First-principles data

bare Rh(111), ordered monolayer of the phosphonic acid C12H27O3P (R-PO(OH)2 → RPO3* + H2, R = dodecyl), 4.02 molecules per nm², 1 per cell by rev-vdW-DF2 (remark: this kind of calculation missed its lab check) -> z_max(molecules) − z_max(uncoated surface), excluding H atoms 14.0 Å
bare Ir(111) substrate, ordered monolayer of the thiol C6H5F9S (R-SH → RS* + ½ H2, R = 1H,1H,2H,2H-perfluorohexyl), 2.24 molecules per nm², 1 per cell by rev-vdW-DF2 (remark: this kind of calculation missed its lab check) -> z_max(molecules) − z_max(uncoated surface), excluding H atoms 6.9 Å
OH-saturated 4H-SiC(0001), each outermost Si carrying one OH, ordered monolayer of the silanetriol C10H7F17O3Si (O-H* + R-Si(OH)3 → O-Si(OH)2R* + H2O, R = 1H,1H,2H,2H-perfluorodecyl), 2.44 molecules per nm², 1 per cell by rev-vdW-DF2 (remark: this kind of calculation missed its lab check; on the hexagonally stacked one of this polytype's two terraces; the silanes aren't cross-linked) -> z_max(molecules) − z_max(uncoated surface), excluding H atoms 10.6 Å
bare Pd(111) substrate, ordered monolayer of the phosphonic acid C6H7O3P (R-PO(OH)2 → RPO3H* + ½ H2, R = phenyl), 3.81 molecules per nm², 2 per cell by rev-vdW-DF2 (remark: this kind of calculation missed its lab check; r2SCAN+rVV10's magnetism here may be an artefact) -> z_max(molecules) − z_max(uncoated surface), excluding H atoms 6.8 Å
pristine tetragonal W2N (001), isostructural with β-Mo2N, ordered monolayer of the thiol C10H5F17S (R-SH → RS* + ½ H2, R = 1H,1H,2H,2H-perfluorodecyl), 3.64 molecules per nm², 2 per cell by rev-vdW-DF2 (remark: this kind of calculation missed its lab check) -> z_max(molecules) − z_max(uncoated surface), excluding H atoms 13.9 Å
bare Pt(111), ordered monolayer of the sulfonic acid C12H26O3S (R-SO3H → RSO3* + ½ H2, R = dodecyl), 3.75 molecules per nm², 1 per cell by rev-vdW-DF2 (remark: this kind of calculation missed its lab check) -> z_max(molecules) − z_max(uncoated surface), excluding H atoms 13.6 Å
bare RuO2(110), ordered monolayer of the thiol C18H38S (R-SH → RS* + H*, R = octadecyl, H* on a surface anion), 3.4 molecules per nm², 2 per cell by rev-vdW-DF2 (remark: this kind of calculation missed its lab check; r2SCAN+rVV10's magnetism here may be an artefact; without spin, though the layer may be magnetic) -> z_max(molecules) − z_max(uncoated surface), excluding H atoms 15.4 Å
bare Ru(0001), ordered monolayer of the carboxylic acid C8H8O2 (R-COOH → RCOO* + ½ H2, R = benzyl), 3.97 molecules per nm², 2 per cell by rev-vdW-DF2 (remark: this kind of calculation missed its lab check) -> z_max(molecules) − z_max(uncoated surface), excluding H atoms 7.0 Å
clean (110) facet of NiAl, ordered monolayer of the phosphonic acid C11H23O3P (R-PO(OH)2 → RPO3H* + ½ H2, R = undec-10-enyl), 3.46 molecules per nm², 2 per cell by rev-vdW-DF2 (remark: this kind of calculation missed its lab check) -> z_max(molecules) − z_max(uncoated surface), excluding H atoms 12.6 Å
bare W(110), ordered monolayer of the sulfonic acid C18H38O3S (R-SO3H → RSO3* + ½ H2, R = octadecyl), 3.54 molecules per nm², 1 per cell by rev-vdW-DF2 (remark: this kind of calculation missed its lab check) -> z_max(molecules) − z_max(uncoated surface), excluding H atoms 17.4 Å
unmodified ZrO2(001) in the monoclinic phase, ordered monolayer of the alcohol C4H10O (R-OH → RO* + H*, R = butyl, H* on a surface anion), 2.48 molecules per nm², 2 per cell by rev-vdW-DF2 (remark: this kind of calculation missed its lab check) -> z_max(molecules) − z_max(uncoated surface), excluding H atoms 3.6 Å
bare Ta(110), ordered monolayer of the alkyne C10H18 (R-C≡CH → RCC* + ½ H2, R = octyl), 3.72 molecules per nm², 2 per cell by rev-vdW-DF2 (remark: this kind of calculation missed its lab check) -> z_max(molecules) − z_max(uncoated surface), excluding H atoms 8.7 Å